Computed values

Q: What does HSE06-D3(BJ)//r²SCAN+rVV10 give for the etch step (*N)2SiF2 + NH3(g) → (*N)SiF2(NH2) + *NH (NH3 breaking the Si-N back bond; once the site has reacted with 1 HF; the site also has a dative bond to *NH2) on β-Si₃N₄(0001) terminated with 6.0 NH₂/nm² and 6.0 NH/nm² (A = 1.50 nm² per surface cell) (remark: r2SCAN+rVV10 missed its lab check on barriers)?
A: The activation energy from the adsorbed state is 1.48 eV and the transition-state energy vs. reactants at infinite separation is 1.06 eV.

Q: What does rev-vdW-DF2 give for substrate-free 1L 2H-WS₂ containing an intralayer N interstitial (remark: the same atoms are lower as another defect; not checked against measurements)?
A: The binding energy of the free neutral atom to the sheet (positive if bound) is 1.58 eV.

Task: estimate the transition-state theory on rev-vdW-DF2//r²SCAN+rVV10 result for the reaction RuO4 → RuO3* + O* at a full inhibitor layer of butanal (bound by butanal → C4H7O* + ½ H2; 5.6 per nm²) on bare TiN(100) (1.78 nm² cell, gas at 10 Pa) (remark: not checked against measurements; a higher saddle may lie on the way; each molecule is taken to wait as the bound ion; from a constrained structure, not a true saddle; its electronic state is in doubt; the adsorbed precursor is ionized, so this holds only at about one per cell; the inhibitors move aside, over an unknown barrier; the top may be a constrained point on the way into the layer; with estimated vibrations).
Answer: Arrhenius activation energy referenced to the adsorbed state at 250 °C 0.92 eV and log k (base 10, k in s⁻¹) for the surface reaction from the adsorbed state at 250 °C 3.2

Q: What does r²SCAN on r²SCAN+rVV10 geometries give for the reaction Si-O + H2O → Si-OH + H-O of one molecule with one Si-O bond in low-density a-SiO₂ (site selected as typical, Si–O distance 1.61 Å, first shell of 4 O for the attacked Si and 2 Si for the leaving O, Si–O–Si = 146°) (remark: the same calculation in r2SCAN+rVV10 missed its lab check on reaction energies; the glass is a bond-switching model)?
A: The net reaction energy E_rxn (reference: molecule in vacuum and empty glass matrix, negative values favorable) is 0.50 eV.

Task: estimate the HSE06 on r²SCAN geometries result for a Ga atom (bonded to 4 O; 3.42 Å from the defect) at interstitial H (charge -1; as H on metal; nearest metals Ga at 1.5 Å, Ga at 2.8 Å, Ga at 3.1 Å, Ga at 3.3 Å and In at 3.4 Å) in amorphous indium gallium oxide with an atomic In:Ga ratio of 1:5 (remark: such values missed their lab check; a learned potential made the glass; usually not the lowest form at this charge).
Answer: quadrupole interaction constant C_Q of the ⁷¹Ga nucleus -15.7 MHz

Task: estimate the HSE06+D3(BJ)//r²SCAN+rVV10 result for a 2-atom Cu cluster on Si(100)-(2×1), with one H on each dimer atom (lowest form found, unreacted with the surface) (remark: the same calculation in r2SCAN+rVV10 missed its lab check; an atom lies within the surface; includes the cost of raising sunken adatoms to the surface).
Answer: average adatom–adatom binding energy per atom of the cluster, isolated-adatom reference (positive = attractive) 0.37 eV and dissociation energy for loss of one atom as an isolated adatom 0.74 eV

Task: estimate the r²SCAN+rVV10 result for a surface W atom (bonded to 10 W, and to As of the adsorbate; 0.1 Å above the adsorbate-free surface's top heavy atom) beside reacted AsH3 (split into As (on W) and 3 × H (on W)) on pristine W(110) (surface coverage 0.88 nm⁻²) (remark: other products may be lower).
Answer: d_min(W–W) 2.71 Å, W-W bond length (max) 3.20 Å and distance from surface W to the bonded As atom of the adsorbate 2.90 Å

Q: What does r²SCAN+rVV10//rev-vdW-DF2 give for the elementary step CH₃C(C)C(C)CH₂* + O* → CH₂C(C)C(C)CH₂* + OH* on Ru(0001) (remark: the same calculation in rev-vdW-DF2 missed its lab check)?
A: The ΔE‡ from the separately adsorbed reactants is 1.76 eV.

Task: estimate the r²SCAN on HSE06 geometries result for a nitrogen–boron divacancy (V_N–V_B) in boron nitride [F4̄3m, no. 216] (charge +1, spin 1/2, about Cs symmetry, nucleus: N with 4 B at 1.56 to 1.58 Å, 2.44 Å from the atom with the most spin, mean of 2 alike) (remark: in a test radical the isotropic part was over 25% off the all-electron value).
Answer: ¹⁴N isotropic hyperfine coupling constant 7.71 MHz and axial part b of the ¹⁴N hyperfine interaction (A∥ = a_iso + 2b) 2.55 MHz

Q: What does ωB97M-V//ωB97X-D3(BJ) give for the gas-phase dissociative electron attachment e⁻ + Hf(iPr)Cl3 → Hf(iPr)Cl2⁻ + Cl (remark: not checked against measurements)?
A: The 0 K thermochemical limit for the reaction is 4.46 eV.

Task: estimate the B2GP-PLYP-D3(BJ)//ωB97X-D3(BJ) result for the gas-phase dissociative electron attachment e⁻ + SiCl2(NHtBu) → SiCl2 + NHtBu⁻ (remark: not checked against measurements).
Answer: 0 K thermochemical limit for the reaction 1.90 eV

Q: What does LAK on r²SCAN geometries give for an O vacancy (charge +1; the missing O was bonded to 2 Ga and 1 Zn; nearest metals Ga at 1.7 Å, Ga at 1.8 Å, Zn at 2.6 Å, Zn at 3.2 Å and Ga at 3.3 Å) in amorphous 1:3:6 indium-gallium-zinc oxide (remark: not checked against measurements; a learned potential made the glass; this form is never the stable one in HSE06)?
A: The standard deviation of the complete electron paramagnetic resonance line shape from hyperfine coupling to indium, gallium and hydrogen nuclei is 42.8 mT, the rms width of the whole ESR spectrum from In, Ga and H hyperfine coupling with the dominant nucleus omitted is 27.3 mT and the spin participation ratio (as a fraction of a cell of about 150 atoms) is 0.059.

Task: estimate the optB88-vdW//rev-vdW-DF2 result for NH3 adsorbed on Mo(110) precovered with 1.1 PhEt per nm² (1.75 nm² cell, PhEt: ethylbenzene) (remark: the same calculation in rev-vdW-DF2 missed its lab check on clean surfaces).
Answer: adsorption energy (negative values indicate binding) -1.02 eV

Task: estimate the r²SCAN + harmonic transition-state theory result for interstitial Cl diffusion in nickel monoaluminide [Pm3̄m, no. 221] (at 1 bar Cl₂, assuming a dilute solution and no compound formation) (remark: not checked against measurements; the small cell strains the interstitial, raising its energy; the small cell strains the saddle, raising its energy).
Answer: common logarithm of the permeability coefficient in atoms per metre per second at 100 °C -64.2, common logarithm of the permeability coefficient in atoms per metre per second at 400 °C -27.6 and common logarithm of the permeability coefficient in atoms per metre per second at 800 °C -10.6

Task: estimate the LAK on r²SCAN geometries result for an O atom (bonded to 2 In and 2 Ga; to 1 In and 2 Ga without the defect; 2.88 Å from the defect) at an O vacancy (charge 0; the missing O was bonded to 2 In and 1 Ga; nearest metals In at 1.0 Å, In at 2.2 Å, Ga at 2.9 Å, Ga at 3.4 Å and Zn at 3.7 Å) in amorphous InGaZnO₄ generated with a cooling rate of 270 K/ps (remark: such values missed their lab check; a learned potential made the glass; the structure isn't a minimum in HSE06).
Answer: ¹⁷O NMR quadrupolar coupling parameter C_Q 1.82 MHz

Task: estimate the ωB97M-V/SMD//B3LYP-D4 result for the fifth transition state in the aqueous cleavage of the Si-N bond of Si(NH2)2F-NHSiH3 (a cluster model of silicon nitride) by water (6 further explicit waters, in pure water, associative path; at this point: H transfer).
Answer: Wiberg bond order between the central Si and the leaving N 0.43, intrinsic atomic orbital (IAO) charge on the Si center 1.81 e and charge of the departing N atom in the intrinsic atomic orbital basis -0.94 e

Task: estimate the optB88-vdW//rev-vdW-DF2 result for the (100) surface plane of pentamolybdenum trisilicide [I4/mcm, no. 140] (outer planes as cut: Mo2/Si2/Mo2/Mo2Si2 at depths of 0.0/0.6/1.4/2.2 Å, axes: 9.7 × 9.7 × 4.9 Å) (remark: not checked against measurements).
Answer: surface energy σ 2.9 J/m^2

Q: What does optB86b-vdW on r²SCAN geometries give for an interstitial Ta atom (Taᵢ) in dititanium nitride [P4₂/mnm, no. 136] (remark: not checked against measurements; it pushes an atom of Ti off its site)?
A: The dissolution energy of Ta, referenced to bulk Ta is 5.22 eV.

Q: What does r2SCAN give for an O atom (bonded to 2 In and 2 Zn; 3.60 Å from the defect) at an O vacancy (charge +2; the missing O was bonded to 2 In and 1 Ga; nearest metals In at 2.2 Å, Ga at 2.5 Å, Zn at 3.2 Å, Zn at 3.3 Å and In at 3.3 Å) in amorphous In-Ga-Zn oxide (In:Ga:Zn = 5:1:6) (remark: not checked against measurements; a learned potential made the glass; includes a lasting rearrangement of the glass; without the cell's charged background, about 0.2 eV higher per unit of positive charge; with the core hole its sign may differ)?
A: The initial-state O 1s core-level shift (CLS) from the mean O binding energy in the defect-free film is -0.10 eV and the initial-state contribution to the O 1s binding energy shift, referenced to the same atom with no defect present is -0.12 eV.

Q: What does DD-RSH-CAM give for an interstitial Cr atom (Crᵢ) in monoclinic hafnium(IV) oxide [P2₁/c, no. 14] (remark: a lower state may be missing; less sure for a partly filled d or f shell; a charge may not be stable; this method missed its lab check)?
A: The (0/+1) thermodynamic transition level above the valence band edge is 6.02 eV, the (0/+1) thermodynamic transition level below the conduction band edge is 0.76 eV, the (-1/0) thermodynamic transition level above the valence band edge is 6.18 eV and the (-1/0) thermodynamic transition level below the conduction band edge is 0.61 eV.

Q: What does r²SCAN with semicore states give for an In atom (bonded to 5 O at 2.13 to 2.31 Å) in amorphous 2:1:1 indium-gallium-zinc oxide (pristine, quenched model 5) (remark: such values missed their lab check, which had only other elements; a learned potential made the glass)?
A: The C_Q (e²qQ/h) of ¹¹⁵In is 116 MHz.

Q: What does r²SCAN-D4//PBE0-D3(BJ) give for the gas-phase reaction CHCl3 → CHCl2 + Cl?
A: The bond dissociation energy at 298 K (as an enthalpy) is 291.9 kJ mol⁻¹.

Task: estimate the ωB97M-V without VV10//ωB97X-D3(BJ) result for gaseous ZrF4(OH2) (name: aquatetrafluorozirconium).
Answer: total dipole moment 4.72 D

Q: What does r2SCAN give for polar orthorhombic (Pca21) ZrO₂ with Sr on 3.12% of the cation sites and compensating vacancies on 1.56% of the O sites ((111)-oriented film at -1% epitaxial strain, biaxial, one Zr₃₁SrO₆₃ special quasirandom structure, uniform switching in which polar layers become spacers and vice versa) (remark: the same calculation in r2SCAN+rVV10 missed its lab check; real films switch at far lower fields)?
A: The ideal coercive field from the steepest point of the switching energy profile, forward is 8.3 MV/cm and the homogeneous-switching coercive field from the path's steepest slope, backward is 5.5 MV/cm.

Task: estimate the ωB97M-V/C-PCM//B3LYP-D4 result for Si–Si bond rupture in aqueous medium with F⁻ as the etching species (silicon represented by the cluster Si(SiH₃)₂F–SiH₃) (explicit solvation by 3 further H2O, 1 mol dm⁻³ etchant, by an associative mechanism) (remark: this method missed its lab check).
Answer: G(reactant complex) − G(separated reactants) at 25 °C 27.6 kJ mol⁻¹, G_rel of the 1st intermediate (adduct, T = 25 °C, referenced to separated reactants) 3.3 kJ mol⁻¹, Gibbs energy of the 2nd intermediate with respect to the infinitely separated reactants at 25 °C (bond ruptured, new group attached to the centre) 54.9 kJ mol⁻¹, ΔG(25 °C) for separated reactants → TS3 (H transfer accompanying Si–O formation) 65.4 kJ mol⁻¹ and free energy of the product complex with respect to the isolated reactants at 25 °C -92.8 kJ mol⁻¹

Q: What does RPA@PBEsol//r²SCAN+rVV10 give for AlCl₃(ads) on bare monoclinic-phase ZrO₂(1̄11) (associative (non-dissociative) adsorption at 0.75 nm⁻²) (remark: not checked against measurements; counts from the monomer, though the vapour can be largely dimers; at best metastable, as a reacted form is lower in r2SCAN+rVV10)?
A: The E_ads (negative for stable adsorption) is -3.28 eV.

Q: What does r²SCAN on r²SCAN+rVV10 geometries give for a surface Co atom (bonded to 7 Si, and to Al of the adsorbate; 0.6 Å below the adsorbate-free surface's top heavy atom) beside intact adsorbed AlCl3 on bare CoSi2(111), ending in a Si-Co-Si trilayer (coverage 0.91 per nm²)?
A: The Q_Bader of Co (ground state) is -1.60 e and the Bader charge of Co with the core hole (hole charge included) is -1.26 e.

Task: estimate the HSE06 result for a N atom occupying a Si lattice site (N_Si) in zinc blende SiGe (chemically ordered alloy, total spin moment of 1 μ_B in the 0 charge state and 0 μ_B in the -1 charge state, with the -1 state in a metastable geometry) (remark: the same atoms are lower as another defect; such barriers missed their lab check, and real ones can be far lower).
Answer: electron capture barrier E_b (classical, CCD, initial charge state q = 0) 0.26 eV and Marcus-theory energy barrier to electron capture, initial charge 0 0.24 eV

Task: estimate the LAK result for Hf₉Ni₁₁ [I4/m, no. 87] (structure optimized with r2SCAN).
Answer: areal ballistic conductance for transport normal to the (001) plane 0.324 ×10¹⁵ S/m², areal ballistic conductance for transport normal to the (100) plane 0.322 ×10¹⁵ S/m², areal ballistic conductance for transport normal to the (110) plane 0.320 ×10¹⁵ S/m², areal ballistic conductance for transport normal to the (101) plane 0.337 ×10¹⁵ S/m² and areal ballistic conductance for transport normal to the (111) plane 0.336 ×10¹⁵ S/m²

Q: What does ωB97X-D3(BJ) give for gaseous GeF3Br⁻ (doublet, anion of: bromotrifluorogermane)?
A: The shortest central atom–ligand distance d(Ge–F) is 1.768 Å, the longest Ge–F distance from the central atom to a ligand is 1.811 Å, the germanium–bromine distance is 2.599 Å, the min ∠Br-Ge-F is 98 deg, the maximum Br-Ge-F angle is 156 deg and the min ∠F-Ge-F is 97 deg.

Q: What does r²SCAN ΔSCF on r²SCAN+rVV10 geometries give for a surface Si atom (bonded to 4 Ni and Si, and to O of the adsorbate; 0.1 Å below the adsorbate-free surface's top heavy atom) beside reacted Cr(CO)6 (split into C5CrO5 (on Ni and Si) and CO (on Ni)) on pristine (010) facet of Pnma NiSi (smallest lattice constant b) (surface coverage 0.89 nm⁻²) (remark: its lab check passed, but had no case like this; the thin slab distorts; the surface is metastable, as it has a lower form; other products may be lower)?
A: The silicon 2p3/2 electron binding energy below the Fermi level after calibration against a single experimental peak is 100.05 eV, the Si 2p3/2 chemical shift referenced to the substrate's own Si 2p3/2 line is 0.48 eV, the initial-state component of the Si 2p3/2 binding energy shift with respect to the substrate line is 0.39 eV and the final-state component of the Si 2p3/2 CLS (referenced to the substrate line) is 0.09 eV.

Task: estimate the CCSD(T)//PBE0-D3(BJ) result for the gas-phase reaction ZnMe(OH) → ZnMe + OH (remark: not checked against measurements).
Answer: bond dissociation energy at 298 K (as an enthalpy) 438.9 kJ mol⁻¹